Formula; Symmetry; Case; Functional; Remark; Result
SiH2I2 adsorbed on the Si-terminated (011) surface of MnP-type RhSi (axes b < a < c) with 15.2 F per nm² adsorbed beforehand; -; A = 1.58 nm²; rev-vdW-DF2; "this method missed its lab check on clean surfaces; the surface itself rearranges; the layer rearranges into a lower form than its reference; an adsorbed state may be short-lived; it may split as it lands; the layer has a lower arrangement that the search missed; may include a further rebuilding of the surface; the layer is metastable; it binds differently on the clean surface"; change in adsorption energy from the clean surface (positive if weaker) 0.37 eV
Ni3Si; Pm-3m; vacancy-mediated germanium diffusion, initial Ge substitution on the Ni sublattice with an Ni vacancy, most stable pair places Ge on a Si site, chemical-potential bounds set by the pure elements or zero vacancy formation energy, no other compounds considered; PBEsol on r²SCAN geometries; "the same calculation in r2SCAN missed its lab check; an upper bound; diffusion in real samples may be far faster"; "activation energy of diffusion with equilibrium vacancies (Ni-rich) 2.49 eV; activation energy of diffusion with equilibrium vacancies (Si-rich) 1.78 eV"
MgO; -; pair made of sodium at the magnesium position and lithium at the magnesium position, charge 0, spin 1, about C2v symmetry, nucleus: Mg with 6 O at 2.07 to 2.15 Å, 2.15 Å from the atom with the most spin, mean of 4 alike; DD-PBE0 on HSE06 geometries; "HSE06, which gave the structure, may spread the hole too far; the isotropic part lacks core polarization"; "isotropic ²⁵Mg hyperfine coupling a 1.08 MHz; axial ²⁵Mg hyperfine coupling b (A∥ = a + 2b) -0.12 MHz"
the aqueous cleavage of the Ti-N bond of Ti(OH)3-NHTi(OH)3 (a cluster model of the oxidised surface of a nitride of Ti) by HCl; -; 3 further explicit waters, etchant at 1 mol/L, its parts already together, a path on which the metal first binds the new group; r²SCAN-D4/SMD//B3LYP-D4; "this method missed its lab check; rough, as its top isn't a saddle; the metal has fewer neighbors than in many solids, so may react far more easily than its film; the metal may hold too few waters; ωB97M-V's barriers on metals are below measured ones; forms with a further bridge, which can be much lower, were left out"; "Gibbs energy barrier at 25 °C (largest rise from the reactants or any minimum reached first) 22.5 kJ/mol; log10 of the Eyring rate per bond in s⁻¹ (25 °C, 1 mol/L of preassociated etchant) 8.8"
bare W(110); -; "C atom (bonded to 2 H, C and Ga, and to W of the surface; one of 3 alike) of intact adsorbed GaEt3, coverage 0.88 per nm²"; RPBE ΔSCF on r²SCAN+rVV10 geometries; "its lab check passed, but had no case like this; at best metastable, as a reacted form is lower"; core-level C 1s binding energy (from the Fermi level, calibrated to one measured line) 283.70 eV
SrZrO3 perovskite with 2 Gd on Sr sites and 1 strontium vacancy per 8 f.u.; -; lowest-energy ordering sampled, stress-free Pm structure, pseudocubic axes labeled so that a ≤ b ≤ c; GGA-PBEsol; "not checked against measurements; includes local shifts around the defects"; "mean polar displacement of Zr along a 0.039 Å; mean polar displacement of Zr along b 0.000 Å; mean polar displacement of Zr along c 0.041 Å"
bare Pt(111); -; reaction SiCl4 → SiCl3* + Cl* (dissociative adsorption), 1.07 nm² cell; r²SCAN+rVV10; its electronic state is in doubt; "Bader charge of the reacting Si atom at the transition state 2.52 e; Bader charge of the reacting Cl atom at the transition state -0.49 e"
the aqueous cleavage of the In-N bond of InF2(H2O)-NHIn(OH)2(H2O) (a cluster model of InN) by acid hydrolysis with H3O⁺; -; 3 further explicit waters, etchant at 1 mol/L, hydrolysis; ωB97M-V/SMD//B3LYP-D4; "this method missed its lab check; the metal has fewer neighbors than in many solids, so may react far more easily than its film; the metal may hold too few waters; ωB97M-V's barriers on metals are below measured ones; forms with a further bridge, which can be much lower, were left out"; "Gibbs energy barrier at 25 °C (largest rise from the reactants or any minimum reached first) 76.7 kJ/mol; log10 of the Eyring rate per bond in s⁻¹ (25 °C, 1 mol/L of etchant) -0.6"
beta-Si3N4; -; pair made of titanium at the silicon position and phosphorus at the silicon position, charge +1, atom: P with 4 N at 1.62 to 1.67 Å, part of the defect; r²SCAN ΔSCF; such values missed their lab check, which had only other elements; "core-level P 2p binding-energy shift (relative to P on Si's site at charge +1) -0.22 eV; initial-state part of the P 2p shift (relative to P on Si's site at charge +1) -0.20 eV; final-state (screening) part of the P 2p shift (relative to P on Si's site at charge +1) -0.02 eV"
Si2CN4; Aea2; Li on C's site; DD-RSH-CAM; -; "transition level above valence band (+3/+2) 2.28 eV; transition level below conduction band (+3/+2) 5.18 eV; transition level above valence band (+2/+1) 3.15 eV; transition level below conduction band (+2/+1) 4.31 eV"
a free-standing (-111) film of 6 cation layers cut from monoclinic (P21/c) ZrO2; -; bare, doped with 2 N for O and 1 O vacancy per 44 Å² cell, dopants in the second cation layer; one-shot HSE06 on r²SCAN+rVV10 orbitals and geometries; "the same calculation in r2SCAN+rVV10 missed its lab check; includes a move of the O vacancy to the surface"; segregation energy from the film's middle (negative if favorable) -0.447 eV per N
unpassivated θ-TaN(0001), Ta-terminated; -; ordered monolayer of the carboxylic acid C9H18O2 (R-COOH → RCOO* + ½ H2, R = octyl), coverage 3.84 molecules nm⁻², 2 per surface cell; rev-vdW-DF2; a carboxylate has bent over, and binds through its carbon too; "number of gauche bonds in the tails 0 per cell; mean number of bonds to the surface 9 per molecule; mean bond length from the molecule's O to the surface's Ta 2.28 Å; mean bond length from the molecule's C to the surface's Ta 2.47 Å"
hexagonal GeO2; -; pair made of an oxygen vacancy and phosphorus at the germanium position, defect charge -1, C1 point symmetry; PBEsol at r²SCAN's lattice; -; bond length P-O (the shortest at the defect) 1.492 Å
rutile SnO2; P42/mnm; aluminum at the tin position, net spin moment: 1 μB for charge 0, 0 μB for charge -1; r²SCAN; -; "mass-weighted displacement ΔQ between the charge states (0/-1) 0.76 amu^½ Å; largest displacement of an atom between the charge states (0/-1) 0.02 Å"
ZrF4(s); C2/c; etch reaction ZrF4(s) + 4 H2O(g) → Zr(OH)4(g) + 4 HF(g); rev-vdW-DF2//r²SCAN+rVV10; only r2SCAN+rVV10 has a lab check's verdict; overall reaction energy per atom removed 4.19 eV
WC; P-6m2; F trapped at a vacancy of W, F next to 2 W and 6 C, including the vacancy's formation, F taken from F2 gas, removed W referred to the pure element; r²SCAN+rVV10 on rescaled r²SCAN geometries; not checked against measurements; "solution energy (without zero-point energy) 5.38 eV; solution energy (with zero-point energy from r2SCAN) 5.44 eV"
bare InP(110); -; etch step CH3F(g) → CH3 (on 1 P) + F (on 1 In) (CH3F breaking its C-F bond), 1.47 nm² cell; transition-state theory on rev-vdW-DF2//r²SCAN+rVV10; not checked against measurements; "log10 of the rate of crossing the barrier in s⁻¹ (from the gas at 1 Torr, per free site, 25 °C) -3.1; log10 of the rate of crossing the barrier in s⁻¹ (from the gas at 1 Torr, per free site, 250 °C) -1.0; log10 of the rate of crossing the barrier in s⁻¹ (from the gas at 1 Torr, per free site, 600 °C) 0.4; log10 of the rate constant of crossing the barrier in s⁻¹ (from the adsorbed state, 25 °C) 1.6; log10 of the rate constant of crossing the barrier in s⁻¹ (from the adsorbed state, 250 °C) 5.8; log10 of the rate constant of crossing the barrier in s⁻¹ (from the adsorbed state, 600 °C) 8.1"
CH2C(CH2)NH(ads) → CH2C(CH2)N(ads) + H(ads) on NiSi(010) (Ni/Si termination, b < a < c); -; -; rev-vdW-DF2; -; "N-H distance in the transition state (breaking bond) 1.58 Å; magnitude of the transition state's imaginary frequency (rigid slab) 1148 cm-1; net Bader charge on the adsorbate in the transition state -1.82 e; zero-point correction to the forward barrier -0.18 eV"
cubic diamond (C); -; pair made of a substitutional nitrogen atom and a substitutional aluminum atom, charge +1, spin 1/2, about Cs symmetry, nucleus: N with 3 C at 1.50 to 1.51 Å and 1 Al at 1.76 Å, part of the defect, 2.9 Å from the atom with the most spin; DD-PBE0 on HSE06 geometries; probably depends on the cell's size; "isotropic ¹⁴N hyperfine coupling a -0.94 MHz; axial ¹⁴N hyperfine coupling b (A∥ = a + 2b) 0.29 MHz; quadrupole coupling eQVzz/h of ¹⁴N -5.35 MHz; net spin on the atom (in its Voronoi cell) 0.003 electrons"
CH substituting for S in freestanding single-layer GaS; -; -; HSE06; not checked against measurements; formation energy when neutral (from graphite, H2 gas and α-S) 3.25 eV
MoCp(CO)2(NO) adsorbed on Mo(110) precovered with 9.1 CO per nm²; -; 1.75 nm² cell; rev-vdW-DF2; an adsorbed state may be short-lived; "shortest bond from adsorbate Mo to surface Mo 2.81 Å; shortest bond from adsorbate C to surface Mo 2.20 Å; shortest bond from adsorbate O to surface Mo 2.09 Å; shortest bond from adsorbate N to surface Mo 2.10 Å; longest Mo-C bond length within the adsorbate 2.36 Å; longest C-C bond length within the adsorbate 1.43 Å"
amorphous oxide of In and Zn in the atomic ratio 1:1; -; "O atom (bonded to 2 In and 1 Zn; to 2 In and 2 Zn without the defect; 3.47 Å from the defect) at an O vacancy with one H 2.0 Å away (charge -1; as H on metal; the missing O was bonded to 1 In and 3 Zn; the metals nearest to the vacant site are In at 1.6 Å, Zn at 1.9 Å, Zn at 2.1 Å, Zn at 2.6 Å and Zn at 3.3 Å)"; HSE06 on r²SCAN geometries; "such values missed their lab check; a learned potential made the glass; it may ionize in a larger cell; metals trap two of the electrons, and in HSE06 such forms are almost never as stable as charge +1"; quadrupole coupling C_Q of ¹⁷O 4.76 MHz
an extra Ir atom in amorphous SiOCN with 11% H; -; charge +3, mean over cells' lowest sites; r²SCAN; "the glass is a bond-switching model; charge or spin leaves the guest in some cells"; "Bader charge of Ir -0.05 e; net spin moment 0.7 μB"
AlInS2Se monolayer (α-In2Se3 type, S-Al-Se-In-S bottom to top); -; the polar form is the one with its fourfold metal below, in a form with sixfold metals and the middle anion off-centre, on its own relaxed lattice; LDA; not checked against measurements; energy relative to the polar form -119.25 meV per 5-atom cell